Simulation summary

ordered GaTa0.5Nb0.5O4 in Cmmm | SevenNet-l3i5 (machine-learned potential) | bulk modulus K: 180 GPa
AgGaTe2 in I-42d, -2.25% uniaxial strain along [110], other dimensions held | r2SCAN | lowest q = 0 optical phonon frequency ν_opt (minus sign if imaginary): 27.71 cm-1
WPt2SSe5 in P3m1 | optB88-vdW | lowest q = 0 optical phonon frequency ν_opt (minus sign if imaginary): 21.47 cm-1
CaIn2S4 in Cccm | PBEsol | calculated lowest direct band-gap energy E_dir: 2.160 eV [expt.: CaIn2S4 (Fd-3m): band gap 1.98 eV]
LaAlSeS in Pm | PET-MAD-S 1.6+D3(BJ) (machine-learned potential) | formation enthalpy: -1.6 eV/atom
Cd5HgS6 in P3m1 | SOGGA11-X | calculated lowest direct band-gap energy E_dir: 3.424 eV
WVSe3Te in P3m1, on the lattice of WMoSe3Te | r²SCAN+rVV10 | N(E) within ~0.4 eV of EF: 0.237 states/eV per atom | DOS spin polarization near EF: -19.80 % | largest atomic spin magnetic moment: 1.140 Bohr magnetons
Al2NP in R3m, -4.5% biaxial strain in the (0001) plane, other dimensions held | HSE06 | calculated band gap Eg: 0.0 eV
CsFeF6 in R-3m | WC | cell volume per atom: 18 Å³ per atom
Fr2Cs3HBr4 in Cm | r2SCAN (remark: doubtful: the cell and its end members may not have kept one structure) | energy of mixing ΔE_mix (reference states: Fr5HBr4 and Cs5HBr4, both in space group I4/m): 0.920 meV atom⁻¹
SrCu2Ge2 in I4/mmm | r²SCAN+SOC | N(E) within ~0.2 eV of EF: 0.309 states/eV per atom
WRu2Zn in Fm-3m, at 5 GPa | PET-OMat-S (machine-learned potential) (remark: without LO-TO splitting) | top zone-centre optical mode: 244 cm-1
Cs4OBrI in I4mm | optB88-vdW (remark: doubtful) | directionally averaged hole effective mass (harmonic mean): 1.020 m_e
Ag2O3 in Fdd2 | AM05 | calculated lowest direct band-gap energy E_dir: 0.660 eV
ordered LiMgAs0.5P0.5 in P-4m2, 1 + 1 superlattice | PET-OMAD-S (machine-learned potential) | mean phonon thermal conductivity κph at a temperature of 300 K: 5.758 W/(m·K) | lattice thermal conductivity perpendicular to the c axis at 300 K: 5.978 W/(m·K) | c-axis component of the lattice thermal conductivity tensor at 300 K: 5.320 W/(m·K) | directionally averaged lattice thermal conductivity at 300 K without isotope scattering: 5.840 W/(m·K)
La2CCl in R-3m | HSE06 | N(E) within ~0.2 eV of EF: 0.349 states/eV per atom | average Fermi velocity: 5.559 10⁵ m/s